Fe2Co [P-3m1], (10-10) surface, 10.3 Å film by r2SCAN → mean distance to the nearest neighbour 2.402 Å, distance between the film's outermost nuclei 9.191 Å, shortest distance between two atoms 2.306 Å
Al5Cu2Ni2Ru, (110)-oriented film, ca. 8 Å thick, in the ordered crystal's own setting, outermost Al sites occupied by Ti by PBEsol → mean distance to the nearest neighbour 2.479 Å, height between the outermost atoms 6.602 Å, distance from a replaced site to the nearest atom of the rest of the film 2.498 Å
NSSc4 [C2/m, #12], (010) face, slab thickness = 8.4 Å by r2SCAN → mean distance to the nearest neighbour 2.218 Å, distance between the film's outermost nuclei 7.296 Å, shortest distance between two atoms 1.980 Å
Co4Ni3 [Immm], (110) surface, 10.0 Å film by PBEsol → mean distance to the nearest neighbour 2.402 Å, distance between the film's outermost nuclei 7.950 Å, shortest distance between two atoms 2.374 Å
CuMg3Y3Zn2 [P-62m, #189], (10-10) face, slab thickness = 19.2 Å by r2SCAN → mean distance to the nearest neighbour 2.854 Å, distance between the film's outermost nuclei 17.86 Å, shortest distance between two atoms 2.712 Å
PbPo [Fm-3m], (001) surface, 9.9 Å film by HSE06 → mean distance to the nearest neighbour 3.235 Å, distance between the film's outermost nuclei 6.611 Å, shortest distance between two atoms 3.164 Å
Cs2AgGaCl6 [Fm-3m], (110) surface, 14.3 Å film by HSE06 → mean distance to the nearest neighbour 2.645 Å, distance between the film's outermost nuclei 14.28 Å, shortest distance between two atoms 2.236 Å
HfN2Sc [P4/mmm, #123], (110) face, slab thickness = 9.0 Å by r2SCAN → mean distance to the nearest neighbour 2.178 Å, distance between the film's outermost nuclei 6.762 Å, shortest distance between two atoms 2.067 Å
Ag2Al2Ga4Mg3 [P-3m1, #164], (10-10) face, slab thickness = 7.6 Å by r2SCAN → mean distance to the nearest neighbour 2.643 Å, distance between the film's outermost nuclei 6.767 Å, shortest distance between two atoms 2.493 Å
Al2Cu4ScTi [I41/amd, #141], (110) face, slab thickness = 4.3 Å by r2SCAN → mean distance to the nearest neighbour 2.519 Å, distance between the film's outermost nuclei 2.695 Å, shortest distance between two atoms 2.475 Å
palladium phosphide sulfide [Pbcn, #60], isolated sheet, 1-layer by HSE06+D3 → mean distance to the nearest neighbour 2.161 Å, height between the outermost atoms 4.134 Å, lattice constant a 5.628 Å, lattice constant b 5.663 Å
RhS8Sb3 [R-3m, #166], isolated sheet, 1-layer by r2SCAN+D3(BJ) → mean distance to the nearest neighbour 2.474 Å, height between the outermost atoms 3.114 Å, lattice constant a 7.226 Å
AlCuNiTi [F-43m, #216], (110) face, slab thickness = 6.2 Å by r2SCAN → mean distance to the nearest neighbour 2.491 Å, distance between the film's outermost nuclei 4.210 Å, shortest distance between two atoms 2.423 Å
InSbTe2 [P21/m, #11], isolated sheet, 2-layer by rVV10 → mean distance to the nearest neighbour 3.033 Å, height between the outermost atoms 22.35 Å, mean spacing of the layers 12.82 Å
Pt4CuSn [C2/m], (100) surface, 8.8 Å film by r2SCAN → mean distance to the nearest neighbour 2.649 Å, distance between the film's outermost nuclei 7.069 Å, shortest distance between two atoms 2.628 Å
Cu4MnPd4 [I4/mmm, #139], (110) face, slab thickness = 11.1 Å by PBEsol → mean distance to the nearest neighbour 2.534 Å, distance between the film's outermost nuclei 9.126 Å, shortest distance between two atoms 2.514 Å